Simulation summary

optB88-vdW//rev-vdW-DF2 predicts that the surface reaction CH3OH_ads → CH3_ads + OH_ads on Ru(0001) with an O precoverage of 11.8 × 10¹⁴ atoms/cm² (in-plane cell area 1.02 nm²) (remark: the same calculation in rev-vdW-DF2 missed its lab check on clean surfaces' barriers; the barrier may be too high, as the path starts above the reactants' lowest state) has an activation barrier from the adsorbed reactant of 2.26 eV, a reverse activation barrier from the separately adsorbed products of 1.79 eV, an energy of the transition state relative to the gas-phase reactant of 1.45 eV and an energy of the transition state less that on the clean surface, both relative to the gas of 0.57 eV. rev-vdW-DF2 gives the reaction SiH2Cl2* → SiH2Cl* + Cl* on Si-terminated PtSi(011) (axes b < a < c) precovered with 6.3 Cl per nm² (in-plane cell area 1.58 nm²) (remark: not checked against measurements; the surface itself rearranges; the layer rearranges into a higher form than its reference, and a lower one may exist) a reaction energy (each species adsorbed separately) of 0.69 eV. r2SCAN+rVV10 on rev-vdW-DF2 geometries predicts that an ordered monolayer of the thiol C18H38S (R-SH → RS* + ½ H2, R = octadecyl) on clean ZrN(100) (coverage 4.77 molecules nm⁻², 1 per surface cell) (remark: not checked against measurements) has a reaction energy per molecule (from the uncoated surface and the gas, negative if favourable) of -3.45 eV and a work function of the uncoated surface of 2.29 eV. r2SCAN+rVV10 predicts that a shorted capacitor of tetragonal (P4mm) PbTiO3 (001) on SrO-ended SrRuO3(001) and under Ir(001) (17 cation planes thick, ending in TiO2, cubic perovskite SrRuO3 and fcc Ir strained to fit the film, abrupt single-domain model, polarized away from the top interface, reached by spontaneous reversal from the opposite polarity, planes counted from the interface that the polarization points away from) (remark: not checked against measurements) has a density of states at the Fermi level in cation plane 1 of 0.14 per eV per cation, a density of states at the Fermi level in cation plane 2 of 0.0050 per eV per cation, a density of states at the Fermi level in cation plane 3 of 0.0045 per eV per cation, a density of states at the Fermi level in cation plane 4 of 0.00030 per eV per cation, a density of states at the Fermi level in cation plane 5 of 0.00018 per eV per cation and a density of states at the Fermi level in cation plane 6 of 2.6e-05 per eV per cation. harmonic transition-state theory on rev-vdW-DF2 predicts that the reaction CH3* → CH2* + H* on Al-terminated Al3Ti(110) precovered with 8.6 CH3 per nm² (in-plane cell area 1.4 nm²) (remark: this method missed its lab check on clean surfaces' barriers; the surface itself rearranges; the layer rearranges into a lower form than its reference; an adsorbed state may be short-lived; the layer has a lower arrangement that the search missed; the layer is metastable; only an estimate, as no saddle converged; may be too fast, as any rise to the separated fragments isn't counted) has a log10 of the backward rate constant in s⁻¹ (300 °C, per site at unit coverages) of 3.2. RPBE//rev-vdW-DF2 gives CH3 adsorbed on Ru/Si-terminated CsCl-type RuSi(110) precovered with 8.2 CH3 per nm² (0.97 nm² cell) (remark: the same calculation in rev-vdW-DF2 missed its lab check on clean surfaces; the surface itself rearranges; the layer rearranges into a higher form than its reference, and a lower one may exist) an adsorption energy (negative if bound) of -0.04 eV and a change in adsorption energy from the clean surface (positive if weaker) of 1.29 eV. r2SCAN with HSE06 band edges gives Pt_Ga in GaAl7N8 (space group Cm) (ordered alloy) (remark: such peaks were too low in GaN) an emission peak if radiative (hole capture at charge -1) of 2.27 eV. HISS gives near-interfacial indium vacancy in the Al2O3/In0.5Ga0.5As(110) system (2.6 Å into the In0.5Ga0.5As from interface 2, the lower (110) face of In0.5Ga0.5As against Al2O3, at a site bonded to 4 As, Fermi level at the VBM of In0.5Ga0.5As, against tetragonal In) (remark: one site in one model; includes a wider rearrangement of the stack; the carrier is trapped on other atoms nearby; the defect moves or rebonds away from this site; not converged with the cell's size; an unsure charge correction; a hybrid's energy for a metal is a doubtful reference; not checked against measurements) a formation energy (charge -2) of 2.88 eV.